hexagonal ordered AlSe0.5S0.5 in P63mc, atomically thin sheet, 2 layers by PBE+D3 => hole eff. mass (directional harmonic avg.) 3.735 m0
HfTi2N3 in P-3m1, (10-10) surface, 8.0 Å film by PBE => average nearest-neighbor distance 2.033 Å, separation of the film's two opposite outermost atomic planes 6.823 Å, closest atom–atom distance 1.954 Å
orthorhombic InS(010) slab in Pnnm, 5.3 Å film by PBE => average nearest-neighbor distance 2.657 Å, separation of the film's two opposite outermost atomic planes 2.811 Å, closest atom–atom distance 2.657 Å
hydrophilite (CaCl2), Br substitutional on Cl (BrCl), 1 in 16 by r2SCAN => substitution energy 0.47 eV
orthorhombic Cu4LaNi in Cmmm by LDA => N(E) within ~0.4 eV of EF 0.516 states/eV per atom, mixing energy relative to LaNi5 and LaCu5 in the P6/mmm structure -7.694 meV per atom
GaAlAs2 in Pmc21 by WC => atomic volume 23.2 Å^3/atom
CaFe2P2, slab cut parallel to the (101) plane, about 7 Å thick by LDA (remark: doubtful) => workfunction 4.93 eV
trigonal ordered Ga0.5Al0.5N in P3m1 by PBEsol+D3 => calculated energy band gap 2.94 eV